Computed values

When a vacuum-separated ZrO₂ (100) slab containing 12 cation planes and constructed from the antipolar orthorhombic structure (space group Pbca) (Miller indices referred to a 10.1 × 5.3 × 5.1 Å cell, clean surface) is calculated with r2SCAN+rVV10 (remark: this method missed its lab check), the change from the bulk in the spacing between cation layers 1 and 2 (counted from the surface, mean of both faces) is -2.2 %, the change from the bulk in the spacing between cation layers 2 and 3 (counted from the surface, mean of both faces) is 0.2 %, the change from the bulk in the spacing between cation layers 3 and 4 (counted from the surface, mean of both faces) is -0.1 %, the change from the bulk in the spacing between cation layers 4 and 5 (counted from the surface, mean of both faces) is -0.1 %, the change from the bulk in the spacing between cation layers 5 and 6 (counted from the surface, mean of both faces) is -0.1 % and the change from the bulk in the spacing between cation layers 6 and 7 (counted from the surface, mean of both faces) is 0.0 %.
We ran r2SCAN+rVV10 on a vacuum-separated HfO₂ (100) slab containing 6 cation planes and constructed from the antipolar orthorhombic structure (space group Pbca) (indexing cell 10.0 Å × 5.2 Å × 5.0 Å, H₂O uptake of 2 per 26 Å² per side) (remark: not checked against measurements) and found that its change from the bulk in the spacing between cation layers 1 and 2 (counted from the surface, mean of both faces) is -0.1 %, its change from the bulk in the spacing between cation layers 2 and 3 (counted from the surface, mean of both faces) is -0.1 % and its change from the bulk in the spacing between cation layers 3 and 4 (counted from the surface, mean of both faces) is 0.1 %.